Computed values

At the DFT (r2SCAN) level, ZrIrAs (P-62m) shows a density of states within about 0.2 eV of the Fermi level of 0.627 states/eV per atom.